Simulation summary

| formula | system | functional | electron affinity [eV] |
|---|---|---|---|
| potassium nitrate-IV(010) | 10.6-Å-thick slab | PBE+D3(BJ) | 3.56 |